First-principles data

When an O atom (of a hydroxyl; neighbours Ga at 1.89 Å (which has 4 O), Zn at 2.02 Å (4 O), Zn at 2.20 Å (5 O); H at 1.007 Å; 1.01 Å from the defect) at interstitial H (charge +1; as a hydroxyl; nearest metals Ga at 2.4 Å, Zn at 2.5 Å, Zn at 2.5 Å, Ga at 2.6 Å and Ga at 2.8 Å) in amorphous Ga-Zn-O with Ga:Zn = 5:1 (1 eV broadening, energy scale calibrated to ZnO's measured peak) is calculated with r2SCAN with half a core hole (remark: not checked against measurements; a learned potential made the glass), the peak cross-section of the O K-edge absorption (1st of 3 peaks) is 0.76 Mb, the peak cross-section of the O K-edge absorption (2nd of 3 peaks) is 1.23 Mb and the peak cross-section of the O K-edge absorption (3rd of 3 peaks) is 1.66 Mb.
We ran r2SCAN with a full core hole on an O atom (neighbours Ga at 1.87 Å (which has 4 O), Zn at 2.01 Å (4 O), Zn at 2.08 Å (4 O), In at 2.30 Å (6 O)) in amorphous InGaZnO4 (cooled at 270 K/ps) (defect-free, quenched sample 5, 1 eV broadening, energy scale calibrated to ZnO's measured peak) (remark: not checked against measurements; a learned potential made the glass) and found that its peak cross-section of the O K-edge absorption (the only peak) is 1.62 Mb.